Computed values

crystal & space group & system & method & remark & result \\
\hline
zinc blende indium monophosphide & - & sodium-for-indium substitution, charge -1, spin 1/2, about C3v symmetry, nucleus: Na with 4 P at 2.66 to 2.79 Å, part of the defect, 2.79 Å from the atom with the most spin & PBEsol on HSE06 geometries & - & e²qQ/h for ²³Na 1.58 MHz; net unpaired spin inside the atomic Voronoi polyhedron 0.041 electrons \\
alpha-quartz silicon(IV) oxide & P3$_2$21 & hafnium-for-silicon substitution adjacent to an interstitial sodium atom, charge 0, spin 1/2, about C1 symmetry, nucleus: Na with 6 O at 2.12 to 2.47 Å, part of the defect, 3.2 Å from the atom with the most spin & HSE & this charge is never the stable one & e²qQ/h for ²³Na -5.47 MHz; asymmetry parameter η 0.72; net unpaired spin inside the atomic Voronoi polyhedron 0.006 electrons; site-projected net spin of s character (PAW sphere) 0.002 electrons \\